{"formula": "CdCuSi₂P₄", "sg": "I4̄, No. 82", "xc": "HSE", "remark": "doubtful: it includes the strain energy of another functional's geometry", "energy of mixing from CuSiP2 and CdSiP2 in the I-42d structure [meV/atom]": 34.61}